Simulation summary

crystal; system; method; remark; result
polar orthorhombic (Pca21) Hf₀.₅Zr₀.₅O₂ with Sn on 12.5% of the cation sites; fully relaxed, one Hf₁₄Zr₁₄Sn₄O₆₄ special quasirandom structure (SQS), single-domain, x_1 along the long axis and x_3 along P, with P referenced to fluorite; r²SCAN+rVV10; not checked against measurements; "piezoelectric constant d33 -4.1 pm/V; piezoelectric constant d31 -8.5 pm/V; piezoelectric constant d32 -1.6 pm/V; piezoelectric constant d15 -5.2 pm/V; piezoelectric constant d24 4.8 pm/V; piezoelectric constant d33,f of a clamped film (along c) -6.07 pm/V"
wurtzite Al₀.₇₅Sc₀.₂₅N co-doped with Si on 8.33% of cation sites and C on 8.33% of anion sites; zero stress, single Al₃₂Sc₁₂Si₄C₄N₄₄ SQS, monodomain state; r²SCAN+rVV10; this method missed its lab check; "piezoelectric constant d33 15.8 pm/V; piezoelectric constant d31 -5.6 pm/V; piezoelectric constant d15 -2.2 pm/V; piezoelectric constant d33,f of a clamped film (along c) 9.91 pm/V"
wurtzite GaN alloyed with Sc at 41.7% of cation sites, where Sc-containing and Sc-free basal cation planes alternate; monodomain state, Ga₂₈Sc₂₀N₄₈ cell at its equilibrium lattice parameters; HSE06 hybrid DFT; the same calculation in r2SCAN+rVV10 missed its lab check; "piezoelectric constant d33 9.7 pm/V; piezoelectric constant d31 -3.8 pm/V; piezoelectric constant d15 -4.3 pm/V; piezoelectric constant d33,f of a clamped film (along c) 5.88 pm/V"
nickel-doped HfO₂ in the polar Pca2_1 phase, Ni on 6.25% of cation sites with compensating V_O on 3.12% of O sites; fully relaxed, one Hf₃₀Ni₂O₆₂ special quasirandom structure (SQS), single-domain, x_1 along the long axis and x_3 along P, with P referenced to fluorite; DFT-LDA; "not checked against measurements; the gap is narrow, which makes responses unsure"; "piezoelectric constant d33 -1.6 pm/V; piezoelectric constant d31 -0.4 pm/V; piezoelectric constant d32 -2.0 pm/V; piezoelectric constant d15 0.0 pm/V; piezoelectric constant d24 8.3 pm/V; piezoelectric constant d33,f of a clamped film (along c) -2.45 pm/V"